First-principles data

Mg4In4Sn (#139), (001) slab, 6.6 Å film by r2SCAN+SOC → electron work function 4.0 eV
Zr2CoGe (P21/m), (001) surface, 20.6 Å film by vdW-DF-cx → electron work function 2.6 eV
bct Sn (#139), (001) slab, 21.9 Å film by DFT-HSE06 → electron work function 4.0 eV [experiment: Sn (I41/amd): work function 4.5 eV]
Co8Au (#139), (001) slab, 7.1 Å film by HISS (remark: doubtful: the run may have ended in a false, metastable or unconverged electronic or spin state) → electron work function 4.2 eV
CoNiCu3 (#107), (110) slab, 7.0 Å film by r2SCAN+rVV10 → electron work function 4.6 eV
IrSbP (#14), (001) slab, 11.5 Å film by rVV10 → electron work function 4.8 eV
Mo2Ru3Ni (#187), (11-20) slab, 5.4 Å film by DFT-PBEsol → electron work function 4.4 eV
Sr2NiCu3Si2 (#156), (11-20) slab, 4.1 Å film by WC → electron work function 2.9 eV